1. gaseous InMe2(OMe), name: methoxodimethylindium: binary-encounter-Bethe (BEB) theory on Hartree-Fock orbitals with an ωB97M-V threshold (remark: not checked against measurements) maximum total electron ionization cross section σ<sub>max</sub> 14.5 Å², electron energy at the peak of the ionisation cross section 79 eV